DFT results

| Formula | Symmetry | Functional | Remark | Volume per atom [Å³ per atom] |
|---|---|---|---|---|
| Bi4SeS3Cl4 | Pm | r²SCAN+D3(BJ) | - | 26 |
| Pb<sub>4</sub>CdS<sub>2</sub>Te<sub>3</sub> | Cm | PBEsol | - | 29 |
| Cs<sub>2</sub>Rb<sub>2</sub>Na<sub>8</sub>As<sub>3</sub>P | Fmm2 | SevenNet-0 (machine-learned potential) | doubtful: it relaxed to a cell whose proportions differ from the given one's by over 8% | 34 |
| WMo<sub>2</sub>STe<sub>5</sub> | Cm | rev-vdW-DF2 | - | 25 |
| Mo3Pt2N | P4132 | MACE-MPA-0 (machine-learned potential) | - | 14 |
| CdZnSi2As4 | I-4 | r2SCAN | - | 23 |
| Sc<sub>4</sub>As<sub>2</sub>PSe | P4/mmm | r2SCAN | - | 20 |
| InAl3GaBP6 | Cm | PBEsol | - | 20 |
| ZrTi2Te4 | C2/m | r2SCAN | - | 26 |
| PdPtCu<sub>5</sub> | Cm | MACE-MPA-0 (machine-learned potential) | - | 13 |
| MgCu<sub>2</sub>In | P6<sub>3</sub>/mmc | r2SCAN | - | 16 |
| Zn<sub>3</sub>Cd<sub>5</sub>S<sub>8</sub> | Cm | Stillinger-Weber (force field) | - | 23 |